First-principles data

At the r2SCAN meta-GGA level, LaYMgO4 [Pnma] shows a shear modulus of 35 GPa and a Young's modulus of 94 GPa. According to r2SCAN meta-GGA, monoclinic Lu₂Zr₂O₇ [C2/m] has a density of 6.17 g/cm³, an energy above competing phases of 133 meV/atom and a cohesive energy of 7.31 eV/atom. At the r2SCAN meta-GGA level, cubic Hg₂Mn₂O₇ [Fd-3m] shows a density of 8.53 g/cm³, an energy above competing phases of 107 meV/atom, a cohesive energy of 3.62 eV/atom and a states at Fermi level of 0.35 per eV per atom. According to r2SCAN+rVV10, monoclinic Ac₂GaN₃ [C2/c] has a volume of 16.8 Å³/atom.